Calculated properties

Within HSE06@PBE, CsInO2 in P63/mmc (at 8 GPa) is found to have a calculated E_g^dir of 3.991 eV.
Within GW (G₀W₀@PBE), zinc blende KCl is found to have a calculated E_g^dir of 8.028 eV. In experiments on KCl (rocksalt, Fm-3m), the band gap is 8.4 eV.
Within vdW-DF-cx, GeY3SbS7 in P3m1 is found to have a calculated E_g^dir of 1.205 eV.
CdAs2 in I4122 (+1% biaxial strain in the (001) plane) was studied in DFT-LDA, where its calculated E_g^dir equals 0.770 eV.
GaInO3 in Cm was studied in PBE0@PBE, where its calculated E_g^dir equals 3.576 eV. As measured, GaInO3 (β-Ga2O3 type, C2/m) has a band gap of 3.3 eV (approximate).
Within GW (G₀W₀@PBEsol), ordered Si0.5Ge0.5 in P3m1 ((0001) plane strained biaxially by +1.5%, remaining dimensions unchanged) is found to have a calculated E_g^dir of 1.171 eV.
IF3 in Cmc21 was studied in HSE06@PBE, where its calculated E_g^dir equals 3.339 eV.
Within PBE+D3(BJ), SbSI in Pnma is found to have a calculated E_g^dir of 1.662 eV. As measured, SbSI (Pnma) has a smallest direct gap of 1.88 eV (paraelectric, along c, 298 K, E parallel to c, absorption edge).
Within B3LYP, zinc blende ZnSe in F-43m is found to have a calculated E_g^dir of 2.533 eV. In the lab, it shows a band gap of 2.58 eV (298 K, direct).
Within LDA+U, Mg4HfSnO8 in P2/m is found to have a calculated E_g^dir of 3.427 eV.
ZrSiO4 in R-3m (pressurized to 4 GPa) was studied in DFT (PBE), where its calculated E_g^dir equals 3.762 eV.
A nanosheet of MoSeTe (under an in-plane biaxial strain of +1.2%) was studied in HSE06@PBE, where its calculated E_g^dir equals 1.548 eV.